DFT results

Q: What does MS2 give for InGaPSb (space group R3m)?
A: The calculated band gap is 0.0 eV.

Q: What does HSE06 give for Ti3Se (space group Cmcm)?
A: The calculated band gap is 0.0 eV.

Q: What does HSE06 give for TiPtS₄ (space group P2/m, #10) (under 1.5 GPa)?
A: The calculated band gap is 1.0 eV.

Experimentally, unstrained CoGe2 (phase not stated) has a band gap of 0 eV (metallic, no gap).
Task: estimate the r2SCAN result for CoGe₂ (space group C2/m, #12) (lattice fixed to that of RuGe₂).
Answer: calculated band gap 0.0 eV